Simulation summary

We ran r2SCAN on HSE06 geometries on Ga on Al's site next to a vacancy of N in wurtzite AlN [P63mc] (charge -2, spin 1/2, about Cs symmetry, nucleus: Ga with 3 N at 2.03 to 2.06 Å, part of the defect, 2.75 Å from the atom with the most spin) and found that its quadrupole coupling eQVzz/h of ⁶⁹Ga is -31.7 MHz and its net spin on the atom (in its Voronoi cell) is 0.053 electrons.
We ran r2SCAN+rVV10 on the clean (111) surface of Cu2O following HCl adsorption to a coverage of 9.7 molecules/nm² (in-plane supercell area: 1.24 nm2) (remark: a rebuilt layer, which a real surface needn't reach; from a provisional projection) and found that its mean ICOHP of the intact back bonds to Cu before the modification (lifted surface Cu bonded to 3 Cl of the added atoms) is -1.00 eV and its mean ICOHP of the intact back bonds to Cu after the modification (lifted surface Cu bonded to 3 Cl of the added atoms) is -0.70 eV.
When a Zn atom (with a share of the trapped electrons; neighbours O at 1.96 and 2.08 Å; nearest metal Zn at 2.31 Å; 3.88 Å from the defect) at interstitial H (charge -1; as a hydroxyl; nearest metals Ga at 2.5 Å, Zn at 2.5 Å, Zn at 2.5 Å, Zn at 2.6 Å and Ga at 2.7 Å) in amorphous oxide of Ga and Zn in the atomic ratio 2:1 is calculated with r2SCAN (remark: such values missed their lab check; a learned potential made the glass; metals trap two of the electrons; includes a lasting rearrangement of the glass; the sign means little, as η is near 1), the quadrupole coupling C_Q of ⁶⁷Zn is 34.5 MHz and the field-gradient asymmetry η is 0.86.
We ran HSE06//r2SCAN+rVV10 on the removal of one surface atom as H2O(g) on rearranged, initially bare monoclinic ZrO2(001) surface at an adsorbed HCl coverage of 8.4 nm⁻² (in-plane supercell area: 1.07 nm2) (remark: not checked against measurements; a rebuilt layer, which a real surface needn't reach; an upper bound) and found that its removal energy (at the easiest site found, with any ligands taken from the surface) is 1.25 eV.
When palladium at the coincidence-lattice interface of ruthenium (0001) with the nitrogen-terminated (111) face of TiN (solute coverage 1 atom per 1.01 nm², 16:13 coincidence cell, 13.9° rotation, TiN strained 0.3% and 0.3%) is calculated with RPBE (remark: the same calculation in r2SCAN missed its lab check; an idealized interface, with no sites tried inside the TiN), the Rice-Wang change in the work of separation per solute atom (negative if embrittling) (solute on the Ru fracture surface) is -0.49 eV.
We ran optB88-vdW//rev-vdW-DF2 on N2H4 adsorbed on Mo(321) precovered with 1.2 PhEt per nm² (1.67 nm² cell, PhEt: ethylbenzene) (remark: the same calculation in rev-vdW-DF2 missed its lab check on clean surfaces) and found that its adsorption energy (negative if bound) is -1.74 eV.
We ran LAK on r2SCAN geometries on α-Ga2O3 (R-3c) with Hf on 3.12% of the Ga sites (1.3×10²¹ cm⁻³) (periodic array of neutral dopants, at the undoped r2SCAN lattice, no spin-orbit coupling) (remark: not checked against measurements) and found that its Fermi level above the conduction band edge is 1.223 eV.
When interstitial O in amorphous InGaZnO4 of low density (5.53 g/cm³) (at a site where it rests at charge 0 as a peroxide ion, with O bonded to Ga at 1.87 Å, Zn at 1.95 Å, and O bonded to Zn at 1.96 Å, Zn at 2.19 Å) is calculated with DD-PBE0 (remark: a learned potential made the glass; not checked against measurements, and a related check on crystals missed; one site in one model; includes a lasting rearrangement of the glass), the transition level below conduction band (0/-2) is 2.03 eV and the transition level above valence band (0/-2) is 1.69 eV.